{"compound": "tetragonal Li2HgIn2", "space_group": "I4/mmm, no. 139", "method": "r²SCAN+rVV10", "share of sunlight that a flat surface absorbs [%]": 20, "plasmonic quality −ε1/ε2 at 633 nm": 1.14, "reflectance at 633 nm [%]": 79, "transmittance of daylight through a film 10 nm thick [%]": 16, "contrast of the reflectance between polarisations at 633 nm [points]": 9, "ratio of the second-greatest to the greatest of the three principal plasma energies": 1}
{"compound": "hexagonal WBeB", "space_group": "P-6m2, no. 187", "method": "r²SCAN", "share of sunlight that a flat surface absorbs [%]": 41, "plasmonic quality −ε1/ε2 at 633 nm": 0.09, "reflectance at 633 nm [%]": 59, "contrast of the reflectance between polarisations at 633 nm [points]": 6, "ratio of the second-greatest to the greatest of the three principal plasma energies": 0.89}
{"compound": "orthorhombic BaNi2P4", "space_group": "Immm, no. 71", "method": "r²SCAN", "share of sunlight that a flat surface absorbs [%]": 55, "plasmonic quality −ε1/ε2 at 800 nm": 0.00, "reflectance at 800 nm [%]": 43, "transmittance of daylight through a film 10 nm thick [%]": 36, "contrast of the reflectance between polarisations at 800 nm [points]": 14}
{"compound": "hexagonal LiZnGa", "space_group": "P6_3/mmc, no. 194", "method": "r²SCAN", "share of sunlight that a flat surface absorbs [%]": 27, "plasmonic quality −ε1/ε2 at 250 nm": 1.79, "reflectance at 250 nm [%]": 71, "transmittance of daylight through a film 10 nm thick [%]": 19, "contrast of the reflectance between polarisations at 250 nm [points]": 3}
{"compound": "rhombohedral Zr2AsTe2", "space_group": "R-3m, no. 166", "method": "r²SCAN", "share of sunlight that a flat surface absorbs [%]": 56, "plasmonic quality −ε1/ε2 at 633 nm": 0.00, "reflectance at 633 nm [%]": 40, "contrast of the reflectance between polarisations at 633 nm [points]": 16, "ratio of the second-greatest to the greatest of the three principal plasma energies": 1}
{"compound": "tetragonal SrTl3", "space_group": "I4/mmm, no. 139", "method": "r²SCAN", "share of sunlight that a flat surface absorbs [%]": 22, "plasmonic quality −ε1/ε2 at 532 nm": 1.74, "reflectance at 532 nm [%]": 80, "transmittance of daylight through a film 10 nm thick [%]": 24, "contrast of the reflectance between polarisations at 532 nm [points]": 3, "ratio of the second-greatest to the greatest of the three principal plasma energies": 0.98}
{"compound": "monoclinic Hf2Sb3Te", "space_group": "Cm, no. 8", "method": "r²SCAN+rVV10", "share of sunlight that a flat surface absorbs [%]": 53, "plasmonic quality −ε1/ε2 at 800 nm": 0.00}
{"compound": "hexagonal ScRuSi", "method": "r²SCAN", "share of sunlight that a flat surface absorbs [%]": 46, "plasmonic quality −ε1/ε2 at 633 nm": 0.00, "reflectance at 633 nm [%]": 57, "transmittance of daylight through a film 10 nm thick [%]": 24, "contrast of the reflectance between polarisations at 633 nm [points]": 7, "mean ε2 of the transitions between bands from 800 to 2500 nm": 18.2}